We ran r²SCAN on CaSc3(BO3)4 (space group R32, no. 155) and found that its formation energy from the elements is -3.09 eV/atom.
When Ni2IrTe6 (space group C2/m, no. 12) is calculated with r2SCAN+rVV10, the formation energy from the elements is -0.27 eV/atom.